Compound & Space group & Case & Functional & Remark & Result \\
\hline
zinc-blende GaAs & F-43m & Ga on As's site next to O on As's site, charge -1, atom: O with 3 Ga at 2.01 to 2.03 Å, part of the defect & PBEsol ΔSCF on r2SCAN geometries & such values missed their lab check; one k-point can split like atoms by about 0.3 eV; less sure, as charge may have moved towards the hole & core-level O 1s binding-energy shift (relative to O on As's site at charge +1) -0.40 eV \\
surface reaction Al(CH$_3$CH(CH$_2$)CH$_3$)3Cl(ads) → Al(CH$_3$CH(CH$_2$)CH$_3$)2Cl(ads) + CH$_3$CH(CH$_2$)CH$_3$(ads) on aluminum-terminated Ni$_2$Al$_3$(10-11) & - & - & RPBE//rev-vdW-DF2 & an earlier saddle may be higher & activation barrier from the adsorbed reactant 0.35 eV \\
a single Ir adatom on monolayer MoTe2 & - & - & HSE06//r2SCAN+rVV10 & the same calculation in r2SCAN+rVV10 missed its lab check on barriers & hopping diffusion barrier in the easiest direction 1.141 eV \\
diamond-cubic germanium & - & substitutional N next to substitutional Si (NGe–SiGe), at the measured lattice, charge 0, spin 1/2, about Cs symmetry, nucleus: N with 1 Si at 1.80 Å and 2 Ge at 1.99 to 2.00 Å, part of the defect, 3.02 Å from the atom with the most spin & DD-PBE0 on HSE06 geometries & - & isotropic ¹⁴N hyperfine coupling a 40.8 MHz; axial ¹⁴N hyperfine coupling b (A∥ = a + 2b) 2.88 MHz; quadrupole coupling eQVzz/h of ¹⁴N -3.41 MHz; net spin on the atom (in its Voronoi cell) 0.086 electrons \\
monoclinic gallium sesquioxide & - & Ca-on-Ga substitution next to an O-site vacancy (CaGa–VO), with the Ga site 6-coordinated by O (⟨d⟩ = 2.00 Å) and the O site 3-coordinated by Ga (⟨d⟩ = 1.87 Å), net spin moment 1 μ_B at q = 0, 0 μ_B at q = -1, q = 0 metastable & hybrid DFT (HSE06) & one charge is never the lowest (negative U); the host also self-traps holes; such values missed their lab check & emission width at 0 K (hole capture at charge -1) 0.50 eV \\
fluorinated α-Al$_2$O$_3$(0001) with 10.2 F/nm² & - & reaction Al* + 3 F* + Hdmae(g) → Al vacancy + AlF2(dmae)(g) + HF(g) (dmae = 2-dimethylaminoethoxide) at a top Al atom (originally bonded to 3 F and 3 O), 1.37 nm² cell of a rebuilt version of the surface & HSE06-D3(BJ)//r2SCAN+rVV10 & r2SCAN+rVV10 missed its lab check on which materials etch; the surface has many rebuilt forms, and lower ones may exist & overall reaction energy per atom removed 3.68 eV \\
the reaction IrH(PF3)4* → Ir(PF3)4* + H* on Al/Ir-terminated IrAl(110) & - & - & harmonic transition-state theory on r2SCAN+rVV10//rev-vdW-DF2 & the same calculation in rev-vdW-DF2 missed its lab check on barriers; the barrier may be far too high, as the top wasn't joined to the reactant; no saddle, as the path falls straight to the products; further bonds break past the saddle & log10 of the forward rate constant in s⁻¹ (200 °C) 7.2; log10 of the forward rate constant in s⁻¹ (300 °C) 8.2; log10 of the forward rate constant in s⁻¹ (400 °C) 8.9; log10 of the backward rate constant in s⁻¹ (300 °C, per site at unit coverages) -5.0; log10 of the reaction probability per collision from the gas (300 °C) -3.8 \\
hafnium zirconate & Pc, no. 7 & S-on-O substitution (SO), polar orthorhombic phase, Hf and Zr in alternate (001) planes, charge -1, spin 1/2, on the O site with 1 Hf and 2 Zr at a mean 2.11 Å, about C1 symmetry, nucleus: Zr with 6 O at 2.10 to 2.38 Å and 1 S at 2.37 Å, with the most spin & r2SCAN on HSE06 geometries & - & net spin on the atom (in its Voronoi cell) 0.351 electrons \\
CH$_3$CHCH adsorbed on Al-terminated D023-ZrAl$_3$(110) & - & - & rev-vdW-DF2 & this method missed its lab check & formation energy (against CH4(g) and H2(g)) 2.27 eV \\
gas-phase reaction Ti(OH)Br$_3$ + H$_2$O → Ti(OH)$_2$Br$_2$ + HBr & - & - & ωB97M-V//ωB97X-D3(BJ) & - & Eckart tunneling factor at the highest transition state (100 °C) 1.6; Eckart tunneling factor at the highest transition state (200 °C) 1.3; Eckart tunneling factor at the highest transition state (300 °C) 1.2; Eckart tunneling factor at the highest transition state (400 °C) 1.2 \\
bare rutile TiO2(110) & - & reaction Ti* + 4 Htfac(g) → Ti vacancy holding 4 H + Ti(tfac)4(g) (tfac = trifluoroacetylacetonate) at a top Ti atom (originally bonded to 5 O), 1.15 nm² cell & RPBE//r2SCAN+rVV10 & r2SCAN+rVV10 missed its lab check on which materials etch; sensitive to the slab's thickness & overall reaction energy per atom removed 0.59 eV \\
splitting of the Si–Br bond in Si(SiH$_3$)$_3$–Br (a cluster mimicking Si after halogen-based etching) by molecular water under aqueous conditions & - & pure water, 4 explicit water molecules added, via the associative pathway & ωB97M-V/SMD//B3LYP-D4 & this method missed its lab check; rough, as its top isn't a saddle & gas-phase electronic part of the Gibbs energy barrier at 25 °C 16.1 kJ/mol; continuum solvation part of the Gibbs energy barrier at 25 °C -36.2 kJ/mol; zero-point part of the Gibbs energy barrier at 25 °C 4.9 kJ/mol; thermal enthalpy part of the Gibbs energy barrier at 25 °C 3.4 kJ/mol; entropic (-TΔS) part of the Gibbs energy barrier at 25 °C 44.1 kJ/mol \\